DFT results

Compound & Case & Functional & Remark & Activation barrier from the separately adsorbed reactants [eV] \\
\hline
the reaction MoCl4* + H* → MoCl3* + HCl* on Mo(321) precovered with 10.8 H per nm² & 1.11 nm² cell & rev-vdW-DF2 & this method missed its lab check on clean surfaces' barriers; an adsorbed state may be short-lived; it may split as it lands; the layer rearranges into a higher form than its reference, and a lower one may exist; only an estimate, as no saddle converged & 2.05 \\
surface reaction AlI$_2$* + CuI* → AlI$_3$* + Cu* on an Al/Cu-terminated θ-CuAl$_2$(101) slab & - & rev-vdW-DF2 & this method missed its lab check; a lower path, on which other bonds change too, may exist; only an estimate, as no saddle converged & 0.38 \\
surface reaction Ti(CH$_3$)Cl$_3$* + SiCl$_3$* ⟶ Ti(CH$_3$)Cl$_2$* + SiCl$_4$* on the Si/Ti-terminated Ti$_5$Si$_3$(0001) slab & - & r2SCAN+rVV10//rev-vdW-DF2 & the same calculation in rev-vdW-DF2 missed its lab check; run without spin, with rev-vdW-DF2's change with spin added; the program warned about an electronic state; the path may rise further; only an estimate, as no saddle converged & 4.14 \\
the reaction Ir(CH2CHCH2)(CO)3* + O* → Ir(CH2CCH2)(CO)3* + OH* on Ir(211) precovered with 7.7 O per nm² & 1.82 nm² cell & optB88-vdW//rev-vdW-DF2 & the same calculation in rev-vdW-DF2 missed its lab check on clean surfaces' barriers; an adsorbed state may be short-lived; it may split as it lands; the barrier may be too high, as the path starts above the reactants' lowest state & 2.06 \\
reaction Al(CH$_3$)$_3$Cl* + Cu* → Al(CH$_3$)$_2$Cl* + Cu(CH$_3$)* on Al/Cu-terminated η2-CuAl(001) (axes b < c < a) & - & optB88-vdW//rev-vdW-DF2 & the same calculation in rev-vdW-DF2 missed its lab check & 0.69 \\
surface reaction Ni(tmeda)Cl2(a) + AlCl3(a) → Ni(tmeda)Cl(a) + AlCl4(a) on a slab of Al-terminated NiAl(100) & tmeda: tetramethylethylenediamine & optB88-vdW//rev-vdW-DF2 & the same calculation in rev-vdW-DF2 missed its lab check & 0.23 \\
reaction Ru(C6H6)(tmm)* + O* → Ru(CH2C(CH)CH2)(C6H6)* + OH* on Ru(0001) precovered with 10.1 O per nm² & 1.59 nm² cell, tmm: trimethylenemethane & rev-vdW-DF2 & this method missed its lab check on clean surfaces' barriers & 1.05 \\
reaction SiH4* + F* → SiH3* + HF* on Si-terminated PtSi(011) (axes b < a < c) precovered with 5.1 F per nm² & surface cell area 1.58 nm² & rev-vdW-DF2 & this method missed its lab check on clean surfaces' barriers; it may split as it lands; the surface itself rearranges; the barrier may be too high, as the path starts above the reactants' lowest state & 1.92 \\
reaction Ti(N(CH3)2)3(Cp)* + H* → Ti(N(CH3)2)2(Cp)* + HN(CH3)2* on Si-terminated TiSi(210) (axes b < c < a) & - & optB88-vdW//rev-vdW-DF2 & the same calculation in rev-vdW-DF2 missed its lab check; only an estimate, as no saddle converged; further bonds break past the saddle & 1.42 \\
the reaction NiCp2* + H* → Ni(Cp)* + CpH* on Al-terminated Ni2Al3(10-11) & - & r2SCAN+rVV10//rev-vdW-DF2 & the same calculation in rev-vdW-DF2 missed its lab check; may include the slab's own magnetism; the path may rise further; only an estimate, as no saddle converged & 1.85 \\
reaction Hf(N(CH3)2)2(NH2)(Cp)* + H* → Hf(N(CH3)2)(NH2)(Cp)* + HN(CH3)2* on Hf/N-terminated HfN(100) & - & optB88-vdW//rev-vdW-DF2 & the same calculation in rev-vdW-DF2 missed its lab check; a much lower path may exist & 2.15 \\
reaction Rh(cod)(Cp)* + O* → Rh(cyclo[CCHCHCHCH])(cod)* + OH* on Rh(111) precovered with 7.6 O per nm² & 1.57 nm² cell, cod: 1,5-cyclooctadiene & optB88-vdW//rev-vdW-DF2 & the same calculation in rev-vdW-DF2 missed its lab check on clean surfaces' barriers; the layer rearranges into a higher form than its reference, and a lower one may exist; the layer has a lower arrangement that the search missed; the search may have missed a lower arrangement of the layer & 0.68 \\
the reaction CH2CHC* + O* → CHCHC* + OH* on Pt(111) & - & optB88-vdW//rev-vdW-DF2 & the same calculation in rev-vdW-DF2 missed its lab check & 1.44 \\
reaction TiCpCl3* + H* → TiCpCl2* + HCl* on Al-terminated γ-TiAl(110) precovered with 6.6 H per nm² & surface cell area 1.37 nm² & rev-vdW-DF2 & this method missed its lab check on clean surfaces' barriers; the layer rearranges into a lower form than its reference; the layer has a lower arrangement that the search missed; the path's real top is probably higher; only an estimate, as no saddle converged & 1.45 \\
reaction HfCpCl3* + SiCl3* → HfCpCl2* + SiCl4* on Si-terminated HfSi(210) (axes b < c < a) & - & rev-vdW-DF2 & this method missed its lab check; the top lies below the separated reactants or products & 1.38 \\
the reaction SiH4* + F* → SiH3* + HF* on Si/Ti-terminated C54-TiSi2(131) (axes a < b < c) & - & optB88-vdW//rev-vdW-DF2 & the same calculation in rev-vdW-DF2 missed its lab check; a lower path, on which other bonds change too, may exist & 2.00 \\
reaction Ni(dmap)* + H* → Ni* + Hdmap* on Ni/Si-terminated NiSi(010) (axes b < a < c) & Hdmap: 1-dimethylamino-2-propanol, dmap: 1-dimethylamino-2-propoxide & RPBE//rev-vdW-DF2 & only an estimate, as no saddle converged & 1.69 \\
the reaction RuF5* + H* → RuF4* + HF* on Al-terminated RuAl(100) precovered with 14.9 H per nm² & 1.07 nm² cell & optB88-vdW//rev-vdW-DF2 & the same calculation in rev-vdW-DF2 missed its lab check on clean surfaces' barriers; the layer rearranges into a higher form than its reference, and a lower one may exist; only an estimate, as no saddle converged & 2.71 \\
reaction ZrCp2* + H* → Zr(Cp)* + CpH* on Al-terminated D023-ZrAl3(110) & - & rev-vdW-DF2 & this method missed its lab check; the path may rise further; only an estimate, as no saddle converged & 1.30 \\
reaction RuF5* + Si* → RuF4* + SiF* on Ru/Si-terminated CsCl-type RuSi(110) precovered with 14.4 Si per nm² & surface cell area 0.97 nm² & rev-vdW-DF2 & this method missed its lab check on clean surfaces' barriers; an adsorbed state may be short-lived; it may split as it lands; the surface itself rearranges; the barrier may be far too high, as the path may not begin at the reactant's lowest pose; the path may rise further; only an estimate, as no saddle converged & 1.40 \\
the reaction N2H4* + I* → NH2NH* + HI* on Cu(111) & - & r2SCAN+rVV10//rev-vdW-DF2 & the same calculation in rev-vdW-DF2 missed its lab check; the path's real top is probably higher; a lower minimum lies just before the saddle; only an estimate, as no saddle converged & 1.85 \\
the reaction HI* + O* → OH* + I* on Co/Si-terminated CoSi2(110) & - & r2SCAN+rVV10//rev-vdW-DF2 & the same calculation in rev-vdW-DF2 missed its lab check; a lower minimum lies just before the saddle; the top lies below the separated reactants or products & -0.15 \\
the reaction H2* + Cl* → HCl* + H* on Al/Co-terminated CoAl(110) precovered with 7.7 Cl per nm² & 0.91 nm² cell & rev-vdW-DF2 & this method missed its lab check on clean surfaces' barriers; it may split as it lands; DFT didn't follow the whole path & 0.87 \\
the reaction CH3CH(CH3)NCHCHNC(CH3)CH3* + O* → CH3CH(CH3)NCHCNC(CH3)CH3* + OH* on Ni(111) & - & r2SCAN+rVV10//rev-vdW-DF2 & the same calculation in rev-vdW-DF2 missed its lab check & 0.88 \\